First-principles data

At the r2SCAN+U level, KCu2FeV2O9 (Cmcm) shows an energy lowering from the most stable collinear to a spiral spin structure of 0.0 meV per magnetic atom, a spin-spiral rotation angle per unit length of 0 ° per nm and an angular deviation δθ from collinearity for the nearest twisted spin pair in the magnetic spiral of 0.00 °.